First-principles data

low-density a-InGaZnO4 (ρ = 5.53 g/cm³), O atom (bonded to 1 In, 1 Ga and 2 Zn at 1.89 to 2.17 Å), non-defective cell, melt-quench realization 3 by HSE06 on r2SCAN geometries (remark: such values missed their lab check; a learned potential made the glass) → electric quadrupole coupling constant C_Q of the O-17 nucleus 2.62 MHz
In-Ga-Zn oxide (amorphous, 4:2:3 metal atomic ratio), O atom (neighbours Zn at 1.93 Å (which has 4 O), Zn at 1.99 Å (4 O), Zn at 2.00 Å (4 O), In at 2.14 Å (5 O); 2.71 Å from the defect) at interstitial H (charge -1; as H on metal; nearest metals Zn at 1.8 Å, In at 1.9 Å, Zn at 3.0 Å, Zn at 3.1 Å and In at 3.2 Å) by DFT-r2SCAN (remark: such values missed their lab check; a learned potential made the glass; usually not the lowest form at this charge) → electric quadrupole coupling constant C_Q of the O-17 nucleus 1.70 MHz, quadrupole asymmetry parameter η 0.65
In-Ga-Zn oxide (amorphous, 1:2:1 metal atomic ratio), O atom (bonded to 1 In, 1 Ga and 2 Zn; 3.71 Å from the defect) at an O vacancy (charge 0; the missing O was bonded to 1 In and 2 Ga; nearest metals Ga at 1.4 Å, In at 1.7 Å, Ga at 2.9 Å, Zn at 3.3 Å and Ga at 3.4 Å) by DFT-r2SCAN (remark: such values missed their lab check; a learned potential made the glass) → electric quadrupole coupling constant C_Q of the O-17 nucleus -3.25 MHz, quadrupole asymmetry parameter η 0.66
In-Ga-Zn oxide (amorphous, 5:1:3 metal atomic ratio), O atom (bonded to 2 In and 2 Zn at 1.97 to 2.18 Å), non-defective cell, melt-quench realization 2 by HSE06 on r2SCAN geometries (remark: such values missed their lab check; a learned potential made the glass) → electric quadrupole coupling constant C_Q of the O-17 nucleus 2.62 MHz
In-Ga-Zn oxide (amorphous, 1:1:2 metal atomic ratio), O atom (bonded to 1 In and 2 Ga; 2.85 Å from the defect) at interstitial H (charge +1; as a hydroxyl; nearest metals Ga at 2.3 Å, Zn at 2.4 Å, Ga at 2.7 Å, Zn at 2.9 Å and Ga at 3.6 Å) by LAK on r2SCAN geometries (remark: such values missed their lab check; a learned potential made the glass) → electric quadrupole coupling constant C_Q of the O-17 nucleus 5.59 MHz
a-Ga2O3, O atom (bonded to 3 Ga at 1.80 to 1.88 Å), non-defective cell, melt-quench realization 1 by DFT-r2SCAN (remark: such values missed their lab check; a learned potential made the glass) → electric quadrupole coupling constant C_Q of the O-17 nucleus 5.38 MHz, quadrupole asymmetry parameter η 0.19
amorphous gallium-zinc oxide (1:2 Ga:Zn), O atom (bonded to 2 Ga and 1 Zn at 1.83 to 1.96 Å), non-defective cell, melt-quench realization 2 by HSE06 on r2SCAN geometries (remark: such values missed their lab check; a learned potential made the glass) → electric quadrupole coupling constant C_Q of the O-17 nucleus 6.04 MHz
amorphous gallium-zinc oxide (5:1 Ga:Zn), O atom (bonded to 3 Ga at 1.83 to 1.97 Å), non-defective cell, melt-quench realization 1 by r2SCAN with semicore states (remark: such values missed their lab check; a learned potential made the glass) → electric quadrupole coupling constant C_Q of the O-17 nucleus 3.40 MHz
amorphous indium-gallium oxide (3:1 In:Ga), O atom (bonded to 2 In and 1 Ga; 3.32 Å from the defect) at an O vacancy holding one H (charge -1; as H on metal; the missing O was bonded to 3 In and 1 Ga; nearest metals Ga at 1.3 Å, In at 1.7 Å, In at 2.6 Å, In at 2.6 Å and In at 3.7 Å) by DFT-r2SCAN (remark: such values missed their lab check; a learned potential made the glass; metals trap two of the electrons, and in HSE06 such forms are almost never as stable as charge +1) → electric quadrupole coupling constant C_Q of the O-17 nucleus 4.57 MHz, quadrupole asymmetry parameter η 0.62
amorphous In-Ga-Zn oxide (In:Ga:Zn = 3:2:1), O atom (bonded to 2 In and 1 Ga at 1.94 to 2.07 Å), defect-free, quenched sample 2 by r2SCAN with semicore states (remark: such values missed their lab check; a learned potential made the glass) → electric quadrupole coupling constant C_Q of the O-17 nucleus 5.84 MHz
In-Ga-Zn oxide (amorphous, 2:2:1 metal atomic ratio), O atom (bonded to 1 In, 2 Ga and 1 Zn; to 2 In and 2 Ga without the defect; 3.42 Å from the defect) at interstitial H (charge +1; as a hydroxyl; nearest metals Zn at 2.4 Å, Zn at 2.6 Å, In at 2.7 Å, In at 2.7 Å and In at 2.8 Å) by LAK on r2SCAN geometries (remark: such values missed their lab check; a learned potential made the glass) → electric quadrupole coupling constant C_Q of the O-17 nucleus 4.20 MHz
amorphous indium-gallium oxide (1:2 In:Ga), O atom (bonded to 1 In and 2 Ga at 1.81 to 2.13 Å) (the higher in coupling of 2 such), non-defective cell, melt-quench realization 1 by HSE06 on r2SCAN geometries (remark: such values missed their lab check; a learned potential made the glass) → electric quadrupole coupling constant C_Q of the O-17 nucleus 4.83 MHz
In-Ga-Zn oxide (amorphous, 3:1:2 metal atomic ratio), O atom (bonded to 2 In, 1 Ga and 1 Zn; 3.29 Å from the defect) at an O vacancy (charge 0; the missing O was bonded to 2 In and 1 Ga; nearest metals In at 1.7 Å, In at 2.3 Å, Ga at 2.4 Å, Ga at 3.1 Å and Zn at 3.5 Å) by LAK on r2SCAN geometries (remark: such values missed their lab check; a learned potential made the glass; it may ionize in a larger cell; the sign means little, as η is near 1) → electric quadrupole coupling constant C_Q of the O-17 nucleus -1.69 MHz
amorphous In-Ga oxide (In:Ga = 1:5), O atom (bonded to 1 In and 2 Ga; 2.70 Å from the defect) at an O vacancy holding one H (charge -1; as H on metal; the missing O was bonded to 3 Ga; nearest metals Ga at 1.9 Å, Ga at 2.0 Å, Ga at 2.6 Å, Ga at 3.2 Å and Ga at 3.4 Å) by DFT-r2SCAN (remark: such values missed their lab check; a learned potential made the glass; metals trap two of the electrons, and in HSE06 such forms are almost never as stable as charge +1) → electric quadrupole coupling constant C_Q of the O-17 nucleus 4.93 MHz, quadrupole asymmetry parameter η 0.63
In-Ga-Zn oxide (amorphous, 2:1:2 metal atomic ratio), O atom (neighbours Ga at 1.86 Å (which has 4 O), Zn at 1.95 Å (4 O), Zn at 2.07 Å (2 O), In at 2.43 Å (6 O); 3.3 Å from the defect) at an O vacancy holding one H (charge -1; as H on metal; the missing O was bonded to 2 In and 2 Zn; nearest metals In at 2.2 Å, In at 2.2 Å, Zn at 2.5 Å, Zn at 2.9 Å and Zn at 3.0 Å) by LAK on r2SCAN geometries (remark: such values missed their lab check; a learned potential made the glass; it may ionize in a larger cell; metals trap two of the electrons, and in HSE06 such forms are almost never as stable as charge +1; includes a lasting rearrangement of the glass; the sign means little, as η is near 1) → electric quadrupole coupling constant C_Q of the O-17 nucleus -1.81 MHz, quadrupole asymmetry parameter η 0.84
In-Ga-Zn oxide (amorphous, 1:3:2 metal atomic ratio), O atom (bonded to 2 Ga and 1 Zn at 1.83 to 2.00 Å), non-defective cell, melt-quench realization 1 by LAK on r2SCAN geometries (remark: such values missed their lab check; a learned potential made the glass) → electric quadrupole coupling constant C_Q of the O-17 nucleus -6.07 MHz
amorphous indium-zinc oxide (2:1 In:Zn), O atom (neighbours Zn at 1.97 Å (which has 4 O), In at 2.11 Å (4 O), In at 2.17 Å (6 O); 2.33 Å from the defect) at an O vacancy (charge +2; the missing O was bonded to 3 In and 1 Zn; nearest metals In at 2.1 Å, In at 2.2 Å, Zn at 2.3 Å, In at 2.7 Å and Zn at 3.2 Å) by DFT-r2SCAN (remark: such values missed their lab check; a learned potential made the glass; includes a lasting rearrangement of the glass) → electric quadrupole coupling constant C_Q of the O-17 nucleus 4.96 MHz, quadrupole asymmetry parameter η 0.37
In-Ga-Zn oxide (amorphous, 2:1:1 metal atomic ratio), O atom (bonded to 3 In and 1 Zn; 3.33 Å from the defect) at interstitial H (charge -1; as a hydroxyl; nearest metals In at 2.6 Å, In at 2.7 Å, Zn at 2.8 Å, Ga at 2.8 Å and Zn at 3.2 Å) by DFT-r2SCAN (remark: such values missed their lab check; a learned potential made the glass; it may ionize in a larger cell; metals trap two of the electrons, and in HSE06 such forms are almost never as stable as charge +1) → electric quadrupole coupling constant C_Q of the O-17 nucleus -2.71 MHz, quadrupole asymmetry parameter η 0.38
amorphous indium-zinc oxide (1:3 In:Zn), O atom (bonded to 4 Zn; to 1 In and 4 Zn without the defect; 2.71 Å from the defect) at interstitial H (charge -1; as H on metal; nearest metals Zn at 1.7 Å, Zn at 1.8 Å, In at 2.7 Å, Zn at 2.7 Å and Zn at 2.9 Å) by LAK on r2SCAN geometries (remark: such values missed their lab check; a learned potential made the glass; usually not the lowest form at this charge) → electric quadrupole coupling constant C_Q of the O-17 nucleus 3.56 MHz
amorphous In-Ga oxide (In:Ga = 1:1), O atom (bonded to 3 In and 1 Ga; 2.74 Å from the defect) at an O vacancy holding one H (charge +1; as H on metal; the missing O was bonded to 3 In and 1 Ga; nearest metals Ga at 1.9 Å, In at 2.2 Å, In at 2.5 Å, In at 2.8 Å and In at 3.2 Å) by DFT-r2SCAN (remark: such values missed their lab check; a learned potential made the glass) → electric quadrupole coupling constant C_Q of the O-17 nucleus -1.38 MHz, quadrupole asymmetry parameter η 0.86
In-Ga-Zn oxide (amorphous, 10:1:1 metal atomic ratio), O atom (bonded to 4 In at 2.10 to 2.26 Å) (the lower in coupling of 2 such), non-defective cell, melt-quench realization 3 by DFT-r2SCAN (remark: such values missed their lab check; a learned potential made the glass) → electric quadrupole coupling constant C_Q of the O-17 nucleus -1.82 MHz, quadrupole asymmetry parameter η 0.72
amorphous In2O3, O atom (bonded to 4 In at 2.09 to 2.18 Å), defect-free, quenched sample 4 by DFT-r2SCAN (remark: such values missed their lab check; a learned potential made the glass) → electric quadrupole coupling constant C_Q of the O-17 nucleus -2.16 MHz, quadrupole asymmetry parameter η 0.61
amorphous gallium-zinc oxide (1:5 Ga:Zn), O atom (bonded to 4 Zn; 3.11 Å from the defect) at an O vacancy (charge 0; the missing O was bonded to 1 Ga and 2 Zn; nearest metals Ga at 1.6 Å, Zn at 1.6 Å, Zn at 1.7 Å, Zn at 3.2 Å and Ga at 3.3 Å) by HSE06 on r2SCAN geometries (remark: such values missed their lab check; a learned potential made the glass) → electric quadrupole coupling constant C_Q of the O-17 nucleus 1.70 MHz
In-Ga-Zn oxide (amorphous, 3:1:1 metal atomic ratio), O atom (bonded to 2 In and 2 Zn; 2.84 Å from the defect) at an O vacancy (charge 0; the missing O was bonded to 1 In and 2 Ga; nearest metals Ga at 1.6 Å, In at 1.7 Å, Ga at 2.4 Å, Zn at 2.6 Å and In at 3.4 Å) by HSE06 on r2SCAN geometries (remark: such values missed their lab check; a learned potential made the glass) → electric quadrupole coupling constant C_Q of the O-17 nucleus 2.98 MHz